Simulation summary

DFT-r2SCAN gives Al on Y's site next to a vacancy of O in cubic Y2O3 (Ia-3) (charge 0, C1 symmetry) an average Al–O bond length over 3 bonds to the defect Al of 1.860 Å and a total spin magnetic moment of 0 μB.